Simulation summary

Calculations on Sc2TiN3 [P-3m1] with HSE06 yield an average DOS within approximately ±0.2 eV of the Fermi level of 0.167 states/eV per atom.
Calculations on Nb4W3Mo2 [P-3m1] with LDA yield an average DOS within approximately ±0.2 eV of the Fermi level of 0.531 states/eV per atom.
Calculations on InPd₅Zr₄ [P4/mmm, tetragonal] (uniaxial strain ∥ [110]: +1%) with HSE06 yield an average DOS within approximately ±0.2 eV of the Fermi level of 0.661 states/eV per atom, a strain-induced change in total energy of 0.522 meV/atom and a uniaxial normal stress (compression negative) of 1.040 GPa.
Calculations on PtNO2F6 [Cmmm] (+0.8% uniaxial strain along [010]) with LDA yield an average DOS within approximately ±0.2 eV of the Fermi level of 0.730 states/eV per atom, a spin polarisation near the Fermi level of -55.65 % and a largest atomic spin magnetic moment of 0.418 μ_B.
Calculations on ZnPdZr₂ [Fm3̄m, cubic] with LDA yield an average DOS within approximately ±0.2 eV of the Fermi level of 1.374 states/eV per atom and an average vF of 2.770 10⁵ m/s.
With PBEsol, we obtain for CaAg2Al [P63/mmc] an average DOS within approximately ±0.2 eV of the Fermi level of 0.402 states/eV per atom.
With BEEF-vdW, we obtain for IrCs₂Cl₄IBr [I4mm, tetragonal] an average DOS within approximately ±0.2 eV of the Fermi level of 0.806 states/eV per atom, a spin polarisation near the Fermi level of -76.15 % and a largest atomic spin magnetic moment of 0.559 μ_B.
Calculations on Fe5Ni2 [C2/m] with PBEsol+SOC yield an average DOS within approximately ±0.2 eV of the Fermi level of 1.028 states/eV per atom, a largest atomic spin magnetic moment of 2.556 μ_B and a largest single-atom μ_orb (magnitude) of 0.049 μ_B.